DFT results

MgPd2Sn [Fm-3m] | r²SCAN | density 8.85 g cm⁻³ | formation energy with respect to competing phases -19 meV per atom | cohesive energy per atom 3.96 eV per atom | DOS at E$_F$ 0.33 per eV per atom
TlRb$_2$IBr$_2$ [No. 164] | GGA-PBEsol | density 5.27 g cm⁻³
BaSb$_3$ (barium antimonide) [No. 221] | r2SCAN+rVV10 | density 6.87 g cm⁻³ | formation energy with respect to competing phases 193 meV per atom | cohesive energy per atom 3.16 eV per atom | DOS at E$_F$ 0.49 per eV per atom
NaTi$_2$N$_3$ (sodium titanium nitride) [No. 36] | r2SCAN+rVV10 | density 3.34 g cm⁻³ | cohesive energy per atom 5.68 eV per atom
PbSiP [No. 164] | optB86b-vdW | density 6.12 g cm⁻³ | formation energy with respect to competing phases 27 meV per atom | DOS at E$_F$ 0.24 per eV per atom
ZrHg$_3$Se$_2$Cl$_6$ [No. 14] | r2SCAN+rVV10 | density 5.47 g cm⁻³ | formation energy with respect to competing phases -34 meV per atom | cohesive energy per atom 3.07 eV per atom [experiment: ZrHg3Se2Cl6 (phase not stated): density = 5.42 g/cm³ (calculated from lattice parameters, X-ray density)]
Ga$_2$TeSe$_2$ [No. 9] | r2SCAN+rVV10 | density 5.23 g cm⁻³ | formation energy with respect to competing phases 24 meV per atom | cohesive energy per atom 3.37 eV per atom
Cd6In5 [P4/mmm] | r²SCAN | density 7.66 g cm⁻³ | cohesive energy per atom 1.63 eV per atom | DOS at E$_F$ 0.32 per eV per atom
NaKB$_2$O$_4$ [No. 1] | r²SCAN | density 2.42 g cm⁻³ | formation energy with respect to competing phases 18 meV per atom | cohesive energy per atom 5.64 eV per atom
HoCuAgIn intermetallic [No. 129] | r²SCAN | density 9.77 g cm⁻³ | DOS at E$_F$ 0.322 per eV per atom
CsSrBr$_3$ (cesium strontium bromide) [No. 62] | r2SCAN+rVV10 | density 3.84 g cm⁻³ | formation energy with respect to competing phases 19 meV per atom | cohesive energy per atom 3.72 eV per atom
FeO (iron oxide) [No. 129] | r²SCAN | density 6.21 g cm⁻³ | DOS at E$_F$ 0.42 per eV per atom [experiment: FeO (cubic, Fm-3m): density = 5700 kg/m³, or 5.7 g/cm³ (298 K)]